First-principles data

With HSE06, we obtain for C on N's site next to C on N's site in BN (F-43m) (charge -1, spin 1/2, about C2v symmetry, nucleus: B with 2 N at 1.55 Å and 2 C at 1.62 Å, 1.62 Å from the atom with the most spin) (remark: in a test radical the isotropic part was over 25% off the all-electron value) an isotropic ¹¹B hyperfine coupling constant of -22.8 MHz and a ¹¹B anisotropic hyperfine constant b (A∥ = a + 2b) of 16.0 MHz.